Computed values

| crystal | case | functional | remark | result |
|---|---|---|---|---|
| chlorinated monoclinic HfO2(-111), with 2.3 terminal Cl and 6.9 bridging Cl per nm² | etch step *HfCl3 + *O + HF(g) + HF(g) → *HfCl3-F + *O-H + HF(g) (HF splitting its H-F bond over HfCl3 and O, with a second HF as the proton's relay), 1.31 nm² cell | r²SCAN+rVV10 | includes the strain of a crowded layer | interatomic Hf-F distance in the activated complex (bond made by the reaction) 2.20 angstrom; interatomic F-H distance in the activated complex (bond made by the reaction) 1.14 angstrom; interatomic O-H distance in the activated complex (bond made by the reaction) 1.22 angstrom; F–H distance at the saddle point, shorter of two bonds broken by the reaction 1.14 angstrom; F–H distance at the saddle point, longer of two bonds broken by the reaction 1.17 angstrom; lower bound on the imaginary frequency of the first-order saddle point 854 1/cm |
| amorphous Si3N4 with 4.3 F and 4.3 NH per nm² | reaction F* + HfCl4 → Cl* + HfFCl3, 1.16 nm² cell | r²SCAN+rVV10 | one patch of a glass that a learned potential made; the slab has a lower form | Hf–F separation at the saddle point for the bond that forms 2.20 angstrom; Cl–Si separation at the saddle point for the bond that forms 2.45 angstrom; d_TS(F–Si) of the bond cleaved in the reaction 1.75 angstrom; lower bound on the saddle-point imaginary frequency 54 1/cm |